## amorphous Zr19.9Nb7.7Hf4.5O67.9
r2SCAN+rVV10 results
remark: a learned potential made the glass
Cahill-Pohl minimum thermal conductivity at 300 K: 1.0 W m-1 K-1
Cahill minimum lattice thermal conductivity κ_min at high temperature: 1.2 W m-1 K-1
longitudinal acoustic (LA) sound velocity vLA: 5.54 km/s
transverse sound velocity vt: 2.92 km/s

## amorphous (MgO)₀.₅(ZrO₂)₀.₅
r2SCAN+rVV10 results
remark: a learned potential made the glass
Cahill-Pohl minimum thermal conductivity at 300 K: 1.2 W m-1 K-1
Cahill minimum lattice thermal conductivity κ_min at high temperature: 1.4 W m-1 K-1
longitudinal acoustic (LA) sound velocity vLA: 6.44 km/s
transverse sound velocity vt: 3.43 km/s

## amorphous Al53Si47 oxide
r2SCAN+rVV10 results
remark: a learned potential made the glass
Cahill-Pohl minimum thermal conductivity at 300 K: 1.2 W m-1 K-1
Cahill minimum lattice thermal conductivity κ_min at high temperature: 1.5 W m-1 K-1
longitudinal acoustic (LA) sound velocity vLA: 6.63 km/s
transverse sound velocity vt: 3.80 km/s

## amorphous In73W17Al10 oxide
r2SCAN+rVV10 results
remark: a learned potential made the glass
Cahill-Pohl minimum thermal conductivity at 300 K: 0.84 W m-1 K-1
Cahill minimum lattice thermal conductivity κ_min at high temperature: 0.92 W m-1 K-1
longitudinal acoustic (LA) sound velocity vLA: 4.56 km/s
transverse sound velocity vt: 2.34 km/s

## amorphous (ZnO)₀.₄₇₄(SnO₂)₀.₃₇(Ga₂O₃)₀.₁₅₆
r2SCAN+rVV10 results
remark: a learned potential made the glass
Cahill-Pohl minimum thermal conductivity at 300 K: 0.98 W m-1 K-1
Cahill minimum lattice thermal conductivity κ_min at high temperature: 1.1 W m-1 K-1
longitudinal acoustic (LA) sound velocity vLA: 5.11 km/s
transverse sound velocity vt: 2.71 km/s

## amorphous Ge₂₃Te₃₀Se₄₇
r2SCAN+rVV10 results
remark: a learned potential made the glass; its conductivities tend to be high
Cahill-Pohl minimum thermal conductivity at 300 K: 0.24 W m-1 K-1
Cahill minimum lattice thermal conductivity κ_min at high temperature: 0.24 W m-1 K-1
longitudinal acoustic (LA) sound velocity vLA: 2.12 km/s
transverse sound velocity vt: 1.14 km/s

## amorphous (La₂O₃)₀.₇₃(Y₂O₃)₀.₁₈(Al₂O₃)₀.₀₉
r2SCAN+rVV10 results
remark: a learned potential made the glass
Cahill-Pohl minimum thermal conductivity at 300 K: 0.74 W m-1 K-1
Cahill minimum lattice thermal conductivity κ_min at high temperature: 0.80 W m-1 K-1
longitudinal acoustic (LA) sound velocity vLA: 4.62 km/s
transverse sound velocity vt: 2.28 km/s

## amorphous (ZrO₂)₀.₅₄(HfO₂)₀.₃₈(BaO)₀.₀₈
r2SCAN+rVV10 results
remark: a learned potential made the glass
Cahill-Pohl minimum thermal conductivity at 300 K: 0.94 W m-1 K-1
Cahill minimum lattice thermal conductivity κ_min at high temperature: 1.0 W m-1 K-1
longitudinal acoustic (LA) sound velocity vLA: 5.10 km/s
transverse sound velocity vt: 2.66 km/s

## amorphous Al₀.₅Si₀.₅O₁.₅₄₈N₀.₁₃₅
r2SCAN+rVV10 results
remark: a learned potential made the glass
Cahill-Pohl minimum thermal conductivity at 300 K: 1.3 W m-1 K-1
Cahill minimum lattice thermal conductivity κ_min at high temperature: 1.6 W m-1 K-1
longitudinal acoustic (LA) sound velocity vLA: 7.15 km/s
transverse sound velocity vt: 4.11 km/s

## amorphous (HfO₂)₀.₆₀₈(SiO₂)₀.₂₈₇(Al₂O₃)₀.₁₀₅
r2SCAN+rVV10 results
remark: a learned potential made the glass
Cahill-Pohl minimum thermal conductivity at 300 K: 0.93 W m-1 K-1
Cahill minimum lattice thermal conductivity κ_min at high temperature: 1.0 W m-1 K-1
longitudinal acoustic (LA) sound velocity vLA: 4.90 km/s
transverse sound velocity vt: 2.60 km/s

## amorphous Si₀.₄₉Y₀.₃Al₀.₂₁O₁.₀₂₃N₀.₄₈₁
r2SCAN+rVV10 results
remark: a learned potential made the glass
Cahill-Pohl minimum thermal conductivity at 300 K: 1.2 W m-1 K-1
Cahill minimum lattice thermal conductivity κ_min at high temperature: 1.5 W m-1 K-1
longitudinal acoustic (LA) sound velocity vLA: 6.78 km/s
transverse sound velocity vt: 3.68 km/s

## amorphous In₈Se₆₁S₃₁
r2SCAN+rVV10 results
remark: a learned potential made the glass; its conductivities tend to be high
Cahill-Pohl minimum thermal conductivity at 300 K: 0.27 W m-1 K-1
Cahill minimum lattice thermal conductivity κ_min at high temperature: 0.27 W m-1 K-1
longitudinal acoustic (LA) sound velocity vLA: 2.21 km/s
transverse sound velocity vt: 1.20 km/s

## amorphous (Al₂O₃)₀.₇₂(La₂O₃)₀.₂₈
r2SCAN+rVV10 results
remark: a learned potential made the glass
Cahill-Pohl minimum thermal conductivity at 300 K: 1.1 W m-1 K-1
Cahill minimum lattice thermal conductivity κ_min at high temperature: 1.3 W m-1 K-1
longitudinal acoustic (LA) sound velocity vLA: 6.00 km/s
transverse sound velocity vt: 3.30 km/s

## amorphous (SnO₂)₀.₇₈₄(MgO)₀.₁₈₆(Ga₂O₃)₀.₀₃₁
r2SCAN+rVV10 results
remark: a learned potential made the glass
Cahill-Pohl minimum thermal conductivity at 300 K: 1.0 W m-1 K-1
Cahill minimum lattice thermal conductivity κ_min at high temperature: 1.2 W m-1 K-1
longitudinal acoustic (LA) sound velocity vLA: 5.48 km/s
transverse sound velocity vt: 2.90 km/s

## amorphous Si13.8Al12.3La11.2O62.8
r2SCAN+rVV10 results
remark: a learned potential made the glass
Cahill-Pohl minimum thermal conductivity at 300 K: 0.94 W m-1 K-1
Cahill minimum lattice thermal conductivity κ_min at high temperature: 1.1 W m-1 K-1
longitudinal acoustic (LA) sound velocity vLA: 5.26 km/s
transverse sound velocity vt: 2.82 km/s

## amorphous Si₀.₂₈Sr₀.₂₆Al₀.₂₃Zr₀.₂₃O₀.₇₄₆N₀.₅₈₆
r2SCAN+rVV10 results
remark: a learned potential made the glass
Cahill-Pohl minimum thermal conductivity at 300 K: 1.0 W m-1 K-1
Cahill minimum lattice thermal conductivity κ_min at high temperature: 1.2 W m-1 K-1
longitudinal acoustic (LA) sound velocity vLA: 5.94 km/s
transverse sound velocity vt: 3.16 km/s

## amorphous (SnO₂)₀.₅₅₃(Ga₂O₃)₀.₁₄₇(ZnO)₀.₂₇₁(In₂O₃)₀.₀₂₉
r2SCAN+rVV10 results
remark: a learned potential made the glass
Cahill-Pohl minimum thermal conductivity at 300 K: 0.99 W m-1 K-1
Cahill minimum lattice thermal conductivity κ_min at high temperature: 1.1 W m-1 K-1
longitudinal acoustic (LA) sound velocity vLA: 5.26 km/s
transverse sound velocity vt: 2.74 km/s

## amorphous (Nb₂O₅)₀.₆₁₁(Ta₂O₅)₀.₁₅₉(TiO₂)₀.₂₃
r2SCAN+rVV10 results
remark: a learned potential made the glass; the cells have voids
Cahill-Pohl minimum thermal conductivity at 300 K: 0.80 W m-1 K-1
Cahill minimum lattice thermal conductivity κ_min at high temperature: 0.87 W m-1 K-1
longitudinal acoustic (LA) sound velocity vLA: 4.35 km/s
transverse sound velocity vt: 2.44 km/s

## amorphous In₁₄Ga₈Te₇₃Se₅
r2SCAN+rVV10 results
remark: a learned potential made the glass; its conductivities tend to be high
Cahill-Pohl minimum thermal conductivity at 300 K: 0.25 W m-1 K-1
Cahill minimum lattice thermal conductivity κ_min at high temperature: 0.26 W m-1 K-1
longitudinal acoustic (LA) sound velocity vLA: 2.36 km/s
transverse sound velocity vt: 1.29 km/s

## amorphous Ge₃₀Te₃₈Se₃₂
r2SCAN+rVV10 results
remark: a learned potential made the glass; its conductivities tend to be high
Cahill-Pohl minimum thermal conductivity at 300 K: 0.25 W m-1 K-1
Cahill minimum lattice thermal conductivity κ_min at high temperature: 0.25 W m-1 K-1
longitudinal acoustic (LA) sound velocity vLA: 2.22 km/s
transverse sound velocity vt: 1.21 km/s

## amorphous La₀.₆₁Al₀.₂₉Ba₀.₁O₀.₈₆₆N₀.₃₈₉
r2SCAN+rVV10 results
remark: a learned potential made the glass
Cahill-Pohl minimum thermal conductivity at 300 K: 0.74 W m-1 K-1
Cahill minimum lattice thermal conductivity κ_min at high temperature: 0.80 W m-1 K-1
longitudinal acoustic (LA) sound velocity vLA: 4.62 km/s
transverse sound velocity vt: 2.39 km/s

## amorphous Si₄₅C₁₆N₃₉ (at.%, mass density 2.666 g cm⁻³)
r2SCAN+rVV10 results
remark: a learned potential made the glass
Cahill-Pohl minimum thermal conductivity at 300 K: 1.5 W m-1 K-1
Cahill minimum lattice thermal conductivity κ_min at high temperature: 2.2 W m-1 K-1
longitudinal acoustic (LA) sound velocity vLA: 9.66 km/s
transverse sound velocity vt: 5.96 km/s

## amorphous (La₂O₃)₀.₃₇₉(ZrO₂)₀.₅₇₁(Ta₂O₅)₀.₀₅
r2SCAN+rVV10 results
remark: a learned potential made the glass
Cahill-Pohl minimum thermal conductivity at 300 K: 0.83 W m-1 K-1
Cahill minimum lattice thermal conductivity κ_min at high temperature: 0.92 W m-1 K-1
longitudinal acoustic (LA) sound velocity vLA: 4.97 km/s
transverse sound velocity vt: 2.49 km/s

## amorphous Si12Te82Se6
r2SCAN+rVV10 results
remark: a learned potential made the glass; its conductivities tend to be high
Cahill-Pohl minimum thermal conductivity at 300 K: 0.23 W m-1 K-1
Cahill minimum lattice thermal conductivity κ_min at high temperature: 0.23 W m-1 K-1
longitudinal acoustic (LA) sound velocity vLA: 2.16 km/s
transverse sound velocity vt: 1.17 km/s

## amorphous Si₈₅B₁₅ (at.%, mass density 2.456 g cm⁻³)
r2SCAN+rVV10 results
remark: a learned potential made the glass
Cahill-Pohl minimum thermal conductivity at 300 K: 1.1 W m-1 K-1
Cahill minimum lattice thermal conductivity κ_min at high temperature: 1.4 W m-1 K-1
longitudinal acoustic (LA) sound velocity vLA: 8.04 km/s
transverse sound velocity vt: 4.48 km/s

## amorphous (TiO₂)₀.₉₁₉(Bi₂O₃)₀.₀₈₁
r2SCAN+rVV10 results
remark: a learned potential made the glass
Cahill-Pohl minimum thermal conductivity at 300 K: 1.1 W m-1 K-1
Cahill minimum lattice thermal conductivity κ_min at high temperature: 1.2 W m-1 K-1
longitudinal acoustic (LA) sound velocity vLA: 5.57 km/s
transverse sound velocity vt: 2.94 km/s

## amorphous Zn36In24Sn22Mg18 oxide
r2SCAN+rVV10 results
remark: a learned potential made the glass
Cahill-Pohl minimum thermal conductivity at 300 K: 0.95 W m-1 K-1
Cahill minimum lattice thermal conductivity κ_min at high temperature: 1.1 W m-1 K-1
longitudinal acoustic (LA) sound velocity vLA: 5.12 km/s
transverse sound velocity vt: 2.62 km/s

## amorphous Ge₂₃P₇Se₃₉S₃₁
r2SCAN+rVV10 results
remark: a learned potential made the glass; its conductivities tend to be high
Cahill-Pohl minimum thermal conductivity at 300 K: 0.28 W m-1 K-1
Cahill minimum lattice thermal conductivity κ_min at high temperature: 0.28 W m-1 K-1
longitudinal acoustic (LA) sound velocity vLA: 2.29 km/s
transverse sound velocity vt: 1.24 km/s

## amorphous Si50K25P25 oxide
r2SCAN+rVV10 results
remark: a learned potential made the glass
Cahill-Pohl minimum thermal conductivity at 300 K: 0.77 W m-1 K-1
Cahill minimum lattice thermal conductivity κ_min at high temperature: 0.83 W m-1 K-1
longitudinal acoustic (LA) sound velocity vLA: 4.21 km/s
transverse sound velocity vt: 2.52 km/s

## amorphous (HfO₂)₀.₅₇₅(Y₂O₃)₀.₁₄₉(SiO₂)₀.₂₇₆
r2SCAN+rVV10 results
remark: a learned potential made the glass
Cahill-Pohl minimum thermal conductivity at 300 K: 0.92 W m-1 K-1
Cahill minimum lattice thermal conductivity κ_min at high temperature: 1.0 W m-1 K-1
longitudinal acoustic (LA) sound velocity vLA: 4.87 km/s
transverse sound velocity vt: 2.59 km/s

## amorphous (SnO₂)₀.₆₄₂(In₂O₃)₀.₂₅₈(WO₃)₀.₁₀₁
r2SCAN+rVV10 results
remark: a learned potential made the glass
Cahill-Pohl minimum thermal conductivity at 300 K: 0.88 W m-1 K-1
Cahill minimum lattice thermal conductivity κ_min at high temperature: 0.97 W m-1 K-1
longitudinal acoustic (LA) sound velocity vLA: 4.78 km/s
transverse sound velocity vt: 2.45 km/s

## amorphous Si₀.₅₁Sr₀.₃Al₀.₁₉O₁.₁₈₇N₀.₂₇₈
r2SCAN+rVV10 results
remark: a learned potential made the glass
Cahill-Pohl minimum thermal conductivity at 300 K: 1.0 W m-1 K-1
Cahill minimum lattice thermal conductivity κ_min at high temperature: 1.2 W m-1 K-1
longitudinal acoustic (LA) sound velocity vLA: 5.72 km/s
transverse sound velocity vt: 3.15 km/s